Crystal & Space group & System & Functional & Remark & Result & measured \\
\hline
AsBa$_2$Pd$_2$ & Immm & (100) face & DFT (r2SCAN) & - & vacuum work function 1.65 eV & - \\
rhodium overlayer separated from the (110) surface of InP by 3 planes of MgSe & - & - & our DFT code (PBE) & - & n-type SBH 0.720 eV; log10 of the density of states at midgap 12.40 per eV and cm²; work per unit area to separate the interface into two free surfaces 0.990 J/m² & - \\
CsSrSb & P4/nmm & - & r2SCAN+rVV10 & - & total magnetic moment per atom 0.00 μB per atom & - \\
PPd$_5$Tl & P4/mmm & - & DFT (r2SCAN) & - & ρ 11.48 g/cc; signed distance to the hull of all other phases (positive above) -39 meV per atom; cohesive energy 4.16 eV/atom; DOS at the Fermi level 0.15 per eV per atom & - \\
Ni3Sb2Se2 & R-3m & (0001) surface, no spin & DFT (r2SCAN) & - & surface energy 0.07 J/m² & - \\
Pb2ScSbO6 & Fm-3m & - & r2SCAN+rVV10 & - & atomic volume 13.2 Å³ per atom & - \\
INi$_2$Y$_2$ & R$\bar{3}$m & - & r2SCAN+rVV10 & - & ρ 6.10 g/cc; signed distance to the hull of all other phases (positive above) 17 meV per atom; cohesive energy 4.70 eV/atom; DOS at the Fermi level 0.76 per eV per atom & - \\
S$_2$SnSr & P2$_1$/c & - & r2SCAN+rVV10 & - & ρ 4.32 g/cc; signed distance to the hull of all other phases (positive above) -7 meV per atom; cohesive energy 4.40 eV/atom & - \\
WS$_2$ containing 10^20.7 Nb atoms/cm³, grown at 900 °C and anion richness 0.8 (0 = anion-poor, 1 = anion-rich) & - & - & VASP (PBEsol) & in holes, at the solubility limit & log10 of the doping limit per cubic centimeter 20.81 & - \\
Sn-doped Si(001) with +3% applied strain in Br ambient (Δμ_Br = 0 eV) & - & - & DFT (r2SCAN) & - & chemical potential at which the surface clears -1.11 eV; distance in chemical potential to a phase boundary 1.1 eV & - \\
⅔ CN + ⅓ CH3 on the Si face of 3C-SiC(111) at −2.5% strain & - & - & VASP (PBE) & - & E$_{grafting}$ 0.581 eV per site; E$_{vac}$ − E$_{VBM}$ 8.80 eV; electron affinity (EA) 7.64 eV & - \\
HfO2: monoclinic HfO2 with 1 Si and 2 H added, and 1 Hf and 1 O removed, in charge state −2, structure c2a1cd & - & - & our DFT code (PBEsol) & - & ΔE vs. initial structure -2.36 eV & - \\
As$_3$GaIn$_2$ & I$\bar{4}$m2 & - & HSE06+D3 & - & ΔE$_f$ -0.31 eV/atom & - \\
Tb2Ni2Sn & Immm & - & DFT (r2SCAN) & - & ΔE$_f$ -0.60 eV/atom & - \\
BaNb$_2$O$_{11}$P$_2$ & R32 & - & DFT (r2SCAN) & - & atomic volume 13.8 Å³ per atom & - \\
CdAl2Se4 & Fd-3m & - & DFT (r2SCAN) & - & total magnetic moment per atom 0.00 μB per atom & - \\
AsBaS$_3$ & P2$_1$/c & - & r2SCAN+rVV10 & - & calculated E$_g$^dir 2.11 eV & - \\
CsNb$_2$Se$_4$ & Pmm2 & - & DFT (r2SCAN) & - & calculated bandgap 0.06 eV & - \\
In2PAs on AlGaSb2 at +0.25% strain, cation first & - & - & VASP (LAK) & positive if it keeps its carrier in the second material & ΔE$_v$ 0.495 eV; CBM offset -0.491 eV & - \\
As$_2$Pd$_2$Sr & P4/mmm & (001) face & DFT (r2SCAN) & - & surface energy 0.67 J/m² & - \\
PtSiZr & F$\bar{4}$3m & - & DFT (r2SCAN) & - & ρ 9.17 g/cc; signed distance to the hull of all other phases (positive above) 94 meV per atom; cohesive energy 6.49 eV/atom & - \\
GaAs with 20% GaP, doped with 10^19 cm⁻³ Be, grown at 900 °C with anion share 0.57 and 10^−1 bar of hydrogen, annealed at 550 °C & - & - & VASP (PBEsol with hybrid band edges) & - & log10 of the free hole concentration p in cm⁻³ 18.98; log10 dopant solubility [cm^-3] 20.16; supersaturation in energy terms -0.498 eV & - \\
2H-moly disulfide & P6$_3$/mmc & - & r2SCAN+D4 & - & ΔE$_f$ -0.99 eV/atom & formation enthalpy = -275.31 kJ/mol, or -0.95112 eV/atom (298 K) \\
AcAl$_3$Ir$_2$ & P6/mmm & - & DFT (PBE) & - & atomic volume 19.1 Å³ per atom & - \\
RaAuAs & Cmcm & (110) surface & r2SCAN+rVV10 & - & surface energy 0.58 J/m² & - \\
cesium strontium iodide & Pm$\bar{3}$m & - & r2SCAN+rVV10 & - & atomic volume 51.4 Å³ per atom & - \\
wakefieldite (yttrium vanadate) & - & - & r2SCAN+rVV10 & - & energy gain upon hole self-trapping 0.34 eV; self-trapped hole level depth 0.95 eV & - \\
STeTi & P3m1 & - & r2SCAN+rVV10 & - & ρ 4.90 g/cc; signed distance to the hull of all other phases (positive above) 16 meV per atom; cohesive energy 4.69 eV/atom; DOS at the Fermi level 0.33 per eV per atom & - \\
GeLaPd & Imm2 & (011) face & DFT (r2SCAN) & - & surface energy 0.82 J/m² & - \\
a hole in corundum Al2O3 at strains of 0% and −2% & - & - & our DFT code (PBEsol with a tuned U) & - & self-localization energy 0.565 eV; energy barrier for hopping 0.504 eV; optical ionization energy 2.53 eV & - \\
Al$_{12}$W & Im$\bar{3}$ & (100) face & DFT (r2SCAN) & - & vacuum work function 4.11 eV & - \\
Cu on Pd(100) (substrate temperature 320 K, deposition rate 0.001 ML/s) & - & - & VASP (PBE) & - & terrace migration energy E$_m$ 0.666 eV; log10(island count per cm2) 12.66; seed-layer fraction not covered at 1 monolayers 0.709 %; fraction of atoms exchanged into the seed layer 0.1 % & - \\